DFT results

Calculations on the reaction Al(N(CH3)2)(CH3)* → Al(N(CH3)2)* + CH3* on Mo(111) with r2SCAN+rVV10//rev-vdW-DF2 (remark: this method puts whole depositions too far uphill) yield a reaction energy (each species adsorbed separately) of -0.08 eV. Calculations on an In atom (bonded to 6 O; to 5 O without the defect; 3.68 Å from the defect) at interstitial H (charge -1; as H on metal; nearest metals Ga at 1.6 Å, Zn at 2.4 Å, In at 2.7 Å, In at 3.3 Å and In at 3.3 Å) in amorphous In-Ga-Zn oxide (In:Ga:Zn = 2:1:1) with LAK on r2SCAN geometries (remark: such values missed their lab check, which had only other elements; a learned potential made the glass; usually not the lowest form at this charge) yield a quadrupole coupling C_Q of ¹¹⁵In of -251 MHz. With r2SCAN+rVV10, we obtain for the reaction SiH2(g) + Cl* → SiH2Cl* (insertion in a surface bond) at a surface Si atom on Cl-covered Si(110) (1.25 nm² cell) (remark: not checked against measurements; a structure isn't fully relaxed; includes the strain of a crowded layer) an adsorption energy before reaction (negative if bound) of -0.47 eV and a reaction energy (from the separated reactants to the product) of -2.75 eV. Calculations on an O atom (bonded to 1 H at 0.99 Å, 2 Zn at 2.03 to 2.06 Å and 1 In at 2.23 Å; bonded to the added H; 3.0 Å into the amorphous InGaZnO4 from the interface) at interstitial H (charge +1; 2.2 Å into the amorphous InGaZnO4 from the interface) in a stack of amorphous InGaZnO4 capped with amorphous Al2O3 with PBEsol ΔSCF on HSE06 geometries (remark: atoms' shifts narrowly missed their lab check; one small model of the interface; includes a wider rearrangement of the stack) yield a core-level O 1s binding-energy shift (relative to the mean line inside the amorphous InGaZnO4 without the defect) of 1.68 eV, an initial-state part of the O 1s shift (relative to the mean line inside the amorphous InGaZnO4 without the defect) of 1.06 eV and a final-state (screening) part of the O 1s shift (relative to the mean line inside the amorphous InGaZnO4 without the defect) of 0.62 eV. With r2SCAN ΔSCF on r2SCAN+rVV10 geometries, we obtain for an N atom (bonded to 2 C and Ta; N-C 1.46 Å, N-Ta 2.04 Å; one of 3 alike) of intact adsorbed Ta(NMe2)5 on clean Si-Co-Si trilayer-terminated CoSi2(111) (surface coverage 0.91 nm⁻²) (remark: not checked against measurements; at best metastable, as a reacted form is lower) an initial-state part of the N 1s shift (relative to N bonded to 2 C and Ta in gaseous Ta(NMe2)5, 1.44, 1.45 and 2.03 Å from its heavy neighbours, after adding the adsorbate-free surface's work function) of 2.33 eV. With r2SCAN+rVV10, we obtain for a Cl atom (bonded to 3 W of the surface) of the adsorbed product of the step MoOCl4 → MoOCl3* + Cl* on uncovered (110) face of tungsten (surface coverage 0.88 nm⁻²) (remark: not fully relaxed in its magnetic state; the product may have lower forms) a shortest bond length Cl-W (to the surface) of 2.49 Å, a longest bond length Cl-W (to the surface) of 2.61 Å and a height above the adsorbate-free surface's top heavy atom of 1.9 Å. Calculations on a nitrogen atom occupying an oxygen lattice site in beta-gallium sesquioxide (4i lattice site, nearest-neighbour shell of 3 Ga atoms, mean separation 1.87 Å) with r2SCAN yield a Bader charge of the N atom (defect charge +1) of -0.91 e, a Bader charge of the N atom (defect charge 0) of -1.18 e and a Bader charge of the N atom (defect charge -1) of -1.66 e. With r2SCAN+rVV10, we obtain for a 6-atom cobalt nucleus on the clean MgO(100) surface (most favorable stacked or standing-up configuration) a shortest Co-Co distance within the cluster of 2.17 Å, a shortest distance to a surface O atom of 1.91 Å, a net Bader charge on the cluster of -0.34 e, a net Hirshfeld spin moment on the cluster of 12.0 μB and an adhesion energy against the free cluster frozen in this shape (positive if bound) of 4.12 eV. With r2SCAN, we obtain for Si substituting for Ni at the coincidence interface of Si-terminated NiSi2(111) with Si-terminated 3C-SiC(111) (one antisite in an interface area of 1.13 nm², surface-cell ratio 9:13, relative rotation 13.9°, mismatch accommodated in SiC (2.9%, 2.9%)) (remark: this method missed its lab check; an idealized interface, with no sites tried inside the SiC; the conductor would break within itself first) a Rice-Wang change in the work of separation per antisite atom (negative if embrittling) (antisite atom on the NiSi2 fracture surface) of -0.68 eV and a change in the work of separation per area (antisite atom on the NiSi2 fracture surface) of -0.10 J/m². With transition-state theory on HSE06-D3(BJ)//r2SCAN+rVV10, we obtain for the reaction SiH2Cl2(g) + Cl* → H* + SiHCl3(g) (exchange with a surface group; the two bonds swap partners) at a surface Ge atom on (111) face of germanium capped with chlorine atoms (A = 1.25 nm² per surface cell) (remark: not checked against measurements) a log10 of the rate of crossing the barrier in s⁻¹ (from the gas at 1 Torr, per free site, 300 °C) of -13.4, a log10 of the rate of crossing the barrier in s⁻¹ (from the gas at 1 Torr, per free site, 400 °C) of -11.2, a log10 of the rate of crossing the barrier in s⁻¹ (from the gas at 1 Torr, per free site, 500 °C) of -9.6, a log10 of the rate constant of crossing the barrier in s⁻¹ (from the adsorbed state, 300 °C) of -5.0, a log10 of the rate constant of crossing the barrier in s⁻¹ (from the adsorbed state, 400 °C) of -2.6 and a log10 of the rate constant of crossing the barrier in s⁻¹ (from the adsorbed state, 500 °C) of -0.8. With r2SCAN+rVV10, we obtain for I41/amd TiO2 (anatase) as a freestanding (112) slab 6 cation layers thick (2 H2O adsorbed on each surface per 29 Å² cell) (remark: not checked against measurements) a mean cation Bader charge in cation layer 1 (counted from the surface, mean of both faces) of 2.31 e, a mean cation Bader charge in cation layer 2 (counted from the surface, mean of both faces) of 2.36 e and a mean cation Bader charge in cation layer 3 (counted from the surface, mean of both faces) of 2.36 e. Calculations on S at the coincidence interface of Mo(110) with O-terminated α-quartz SiO2(0001) (one solute atom per 1.19 nm², matched at 17:6 surface cells, rotated by 4.7°, SiO2 strained by -0.9% and -4.3%) with r2SCAN (remark: not checked against measurements; an idealized interface, with no sites tried inside the SiO2; the partner has distorted; the conductor would break within itself first; the fracture surfaces are metastable; the bare oxygen-rich face may have a lower form) yield a free-surface segregation energy from a substitutional site in bulk Mo (negative if bound) (solute on the Mo fracture surface) of -4.91 eV. With PBEsol, we obtain for oxygen diffusing interstitially in CuAu-type InGaAs2 (an ordered alloy, path: the lowest for long-range travel within one plane, charge 0) (remark: a rival form or path lies close; not checked against measurements) a lowest principal value of the saddle's elastic dipole less the ground state's orientation average (positive if it expands the crystal) of -2.4 eV, a middle principal value of the saddle's elastic dipole less the ground state's orientation average (positive if it expands the crystal) of 1.4 eV and a highest principal value of the saddle's elastic dipole less the ground state's orientation average (positive if it expands the crystal) of 2.3 eV. Calculations on gaseous MoBr(CO)3 (name: bromotricarbonylmolybdenum) with binary-encounter-Bethe (BEB) theory on Hartree-Fock orbitals with an ωB97M-V threshold (remark: not checked against measurements; Hartree-Fock's electronic state may differ from DFT's) yield an electron-impact ionization rate coefficient (Maxwellian electrons, kT = 2 eV) of 4.6e-16 m³/s, an electron-impact ionization rate coefficient (Maxwellian electrons, kT = 3 eV) of 3.4e-15 m³/s, an electron-impact ionization rate coefficient (Maxwellian electrons, kT = 5 eV) of 2.1e-14 m³/s and an electron-impact ionization rate coefficient (Maxwellian electrons, kT = 10 eV) of 1.1e-13 m³/s. Calculations on a perfect crystal of C11b WSi2 (strained in tension perpendicular to (101) at 0 K, lateral lattice vectors frozen, shear not allowed, minimal cell and hence no slip, tensile stress > 0) with PBEsol yield a normal stress (at 30% strain) of 38.8 GPa. With transition-state theory on rev-vdW-DF2//r2SCAN+rVV10, we obtain for ethanethiol adsorbed on clean (0001) facet of Ru (1.01 nm² supercell, gas pressure 10 Pa) (remark: this method missed its lab check on desorption) a log10 of the equilibrium fractional coverage by the intact molecule, ignoring reactions (250 °C) of 0.0. Calculations on the reaction Si-Si + HF → Si-F + H-Si of one molecule with one Si-Si bond in hydrogenated amorphous silicon carbide (SiC:H) with 42% H (modelled as Si40C44H60) (at one 2.47 Å bond picked for a low transition state, with the attacked Si bonded to 3 C and 1 Si, and the leaving Si to 3 C and 1 Si at angles of 101°, 110° and 119° to the bond) with r2SCAN on r2SCAN+rVV10 geometries (remark: not checked against measurements; the glass is a bond-switching model) yield an energy of the molecule beside the bond before it reacts (relative to the free gas and the empty glass) of 0.35 eV. With ωB97M-V//ωB97X-D3(BJ), we obtain for gaseous CHF=CH (name: 2-fluorovinyl radical) a C 2p share of the extra electron's orbital in the relaxed anion of 74 %, a C 2s share of the extra electron's orbital in the relaxed anion of 15 %, a F 2p share of the extra electron's orbital in the relaxed anion of 6 % and a root-mean-square radius of the extra electron's orbital in the relaxed anion of 1.4 Å. Calculations on the aqueous cleavage of the Si-C bond of Si(OH)3-C2H5 (a cluster model of a low-k film, as made or after a plasma) by F⁻ (with 3 extra explicit water molecules and 1 M etchant, via an associative route) with LC-ωPBE-D3(BJ)/SMD//B3LYP-D4 (remark: this method missed its lab check) yield a Gibbs energy of the reactant complex relative to the separated reactants (25 °C) of 24.2 kJ/mol, a Gibbs energy of the first transition state relative to the separated reactants (Si-F forms, 25 °C) of 64.8 kJ/mol, a Gibbs energy of the intermediate relative to the separated reactants (adduct, 25 °C) of 62.0 kJ/mol, a Gibbs energy of the second transition state relative to the separated reactants (Si-C breaks and H transfer, 25 °C) of 184.8 kJ/mol and a Gibbs energy of the product complex relative to the separated reactants (25 °C) of -55.4 kJ/mol. With r2SCAN-D4//ωB97X-D3(BJ), we obtain for the gas-phase dissociative electron attachment e⁻ + InH2(OiPr) → InH(OiPr) + H⁻ (remark: not checked against measurements) a thermochemical threshold energy at 0 K of 2.10 eV. With ωB97M-V//ωB97X-D3(BJ), we obtain for MoO2I → MoO2 + I (gas phase) (remark: not checked against measurements) a bond dissociation energy at 0 K of 3.06 eV. Calculations on a Zn atom (with a share of the trapped electrons; neighbours O at 1.95, 1.98 and 2.37 Å; nearest metal Zn at 2.41 Å; 2.38 Å from the defect) at interstitial H (charge -1; as a hydroxyl; nearest metals Zn at 2.4 Å, Zn at 2.4 Å, Zn at 2.6 Å, Zn at 2.6 Å and Zn at 2.7 Å) in a-Ga-Zn-O (cation ratio Ga:Zn = 1:5) with HSE06 on r2SCAN geometries (remark: such values missed their lab check; a learned potential made the glass; metals trap two of the electrons, and in HSE06 such forms are almost never as stable as charge +1; includes a lasting rearrangement of the glass) yield a quadrupole coupling C_Q of ⁶⁷Zn of 35.2 MHz and a field-gradient asymmetry η of 0.66. With LAK on r2SCAN geometries, we obtain for an O atom (neighbours Ga at 1.78 Å (which has 3 O), Zn at 1.90 Å (4 O), Zn at 1.97 Å (5 O); 2.91 Å from the defect) at an O vacancy (charge +1; the missing O was bonded to 1 Ga and 3 Zn; nearest metals Ga at 1.8 Å, Zn at 1.9 Å, Zn at 2.1 Å, Zn at 2.6 Å and Zn at 3.3 Å) in amorphous In-Ga-Zn oxide (In:Ga:Zn = 1:3:6) (remark: a learned potential made the glass; this form is never the stable one in HSE06) a net s spin on the atom (in its PAW sphere) of 0.005 electrons and a net p spin on the atom (in its PAW sphere) of 0.078 electrons. Calculations on a pair made of a carbon atom occupying an oxygen lattice site and a carbon atom occupying a silicon lattice site in alpha-quartz silicon(IV) oxide (in the q = 0 charge state) with r2SCAN (remark: such values missed their lab check) yield an initial-state O 1s binding-energy shift from the perfect crystal (one atom 3.3 Å from the defect's centre) of 0.22 eV, an initial-state O 1s binding-energy shift from the perfect crystal (one atom 3.7 Å from the defect's centre) of -0.11 eV, an initial-state O 1s binding-energy shift from the perfect crystal (one atom 4.1 Å from the defect's centre) of 0.26 eV, an initial-state O 1s binding-energy shift from the perfect crystal (one atom 4.2 Å from the defect's centre, the lower in value of 2 sorts there) of -0.14 eV and an initial-state O 1s binding-energy shift from the perfect crystal (one atom 4.2 Å from the defect's centre, the higher in value of 2 sorts there) of 0.24 eV. With r2SCAN+rVV10, we obtain for 1L-InSe on polar 1L-Al2Te3 (α-In2Se3 type) (cells: 1×1 on 1×1, polar layer: strained to match, dipole toward InSe, fourfold side at the interface) (remark: not checked against measurements; rough, as the gap is nearly or fully closed) a valence band maximum relative to the vacuum above (at 0.26 of the way from Γ to M) of -4.303 eV, a share of the valence band maximum on layer 1 from the bottom of 100 %, a share of the valence band maximum on layer 2 from the bottom of 0.00 %, a conduction band minimum relative to the vacuum above (at Γ) of -4.157 eV, a share of the conduction band minimum on layer 1 from the bottom of 7 % and a share of the conduction band minimum on layer 2 from the bottom of 93 %. With r2SCAN+rVV10, we obtain for H at the Ru(0001)/bilayer graphene coincidence interface (solute coverage of one atom per 0.82 nm², surface unit cells matched 13:16, relative rotation 13.9°, -1% and -1% strain on graphene) (remark: the same calculation in r2SCAN missed its lab check; an idealized interface, with no sites tried inside the graphene) a Rice-Wang change in the work of separation per solute atom (negative if embrittling) (solute on the graphene fracture surface) of 1.72 eV and a change in the work of separation per area (solute on the graphene fracture surface) of 0.34 J/m². With harmonic transition-state theory on RPBE//rev-vdW-DF2, we obtain for the reaction AlHCl* → AlH* + Cl* on Al/Ir-terminated IrAl(110) (remark: a bond is so stretched that an adsorbate may be little more than its pieces) a log10 of the forward rate constant in s⁻¹ (200 °C) of -1.8, a log10 of the forward rate constant in s⁻¹ (300 °C) of 0.6 and a log10 of the forward rate constant in s⁻¹ (400 °C) of 2.4. Calculations on the gas-phase dissociative ionization e⁻ + AsH2(NHtBu) → AsH2 + NHtBu⁺ (rearranged) + 2 e⁻ with PBE0-D3(BJ)//ωB97X-D3(BJ) (remark: not checked against measurements) yield a thermochemical threshold energy at 0 K of 7.38 eV. Calculations on an O atom (bonded to 4 Zn; 3.58 Å from the defect) at an O vacancy (charge 0; the missing O was bonded to 1 In and 3 Zn; nearest metals Zn at 1.7 Å, In at 1.9 Å, Zn at 2.1 Å, Zn at 2.4 Å and Zn at 3.2 Å) in a-In-Zn-O (cation ratio In:Zn = 1:3) with r2SCAN (remark: not checked against measurements; a learned potential made the glass; it may ionize in a larger cell; with the core hole its sign may differ) yield an initial-state O 1s binding-energy shift (relative to its element's mean in the defect-free film) of -0.24 eV and an initial-state O 1s binding-energy shift (relative to the same atom without the defect) of 0.06 eV. Calculations on the aqueous reaction CH3COOH + Al(OH)2(OAl(OH)2(H2O))(H2O) → Al(OH)2(OC(O)(CH3))(H2O) + Al(OH)3(H2O) (1 M in pure H2O, no dissociation, no explicit solvent waters) with DLPNO-CCSD(T)/CBS//B3LYP-D4 plus ωB97M-V/SMD solvation (remark: checked against only a few measurements) yield a Gibbs energy of reaction at 25 °C of 27.0 kJ/mol. Calculations on a two-atom system of uncharged V and Bi in free space (most stable electronic state found, E = 0 for the dissociated atoms) with scalar-relativistic Hartree-Fock (remark: not checked against measurements; lacks spin-orbit coupling, which matters here) yield an interaction energy (1.6 Å apart) of 21.47 eV, an interaction energy (1.8 Å apart) of 10.61 eV, an interaction energy (2 Å apart) of 5.022 eV, an interaction energy (2.2 Å apart) of 2.257 eV and an interaction energy (2.4 Å apart) of 0.814 eV. With PBEsol, we obtain for a nickel atom occupying a copper lattice site in θ-copper dialuminide (I4/mcm, no. 140) (remark: not checked against measurements) a lowest principal value of the elastic dipole (positive if it expands the crystal) of -2.2 eV, a middle principal value of the elastic dipole (positive if it expands the crystal) of -1.8 eV and a highest principal value of the elastic dipole (positive if it expands the crystal) of -1.8 eV.